Computed values

* NaAgP2S6 [P1]: hybrid DFT (HSE06) calculated smallest valence-to-conduction band separation at the same k-point 3.39 eV, mass density 2.69 g/cm3, E_hull (compound itself excluded from the hull) 20 meV/atom